First-principles data

K4ThO4 (C2/m) by HSEsol+SOC → calculated lowest direct bandgap 2.643 eV
In2AsPS6 (Imm2) by DFT-LDA (remark: doubtful: it includes the strain energy of another functional's geometry) → E_mix (ref. InPS3 and InAsS3, both Immm) 2.174 meV/atom
Hf2Te3Se5 (Pm) by r2SCAN meta-GGA → mass per unit volume 6.776 g/cc, mean nearest-neighbour distance 2.671 angstrom, cell parameter a 6.152 angstrom, lattice constant b 7.100 angstrom, lattice constant c 6.367 angstrom, conventional-cell β 91.28 degrees
(100) GdPdSb2 surface (P4/nmm), 8.8 Å film by r2SCAN meta-GGA → total magnetic moment per atom 1.83 μ_B/atom
Zr3Ga3Al (C2/m) by DFT (PBEsol) → bulk modulus K 122 GPa
BaLaTe2 (P4/mmm), Se substituting for Te (next to 4 Ba and 2 La), 1 in 16 by DFT-LDA → density of states within about 0.4 eV of the Fermi energy 0.621 states/eV per atom
Ca3Ni8In (R3m), neutral Ni vacancy (site 3 of 4), 36-atom cell, from the pure elements by DFT (PBEsol) → formation enthalpy 1.44 eV
TaTe2 (R3m) by HSE06+D3(BJ) (remark: doubtful: it includes the strain energy of another functional's geometry) → enthalpy of formation -0.40 eV per atom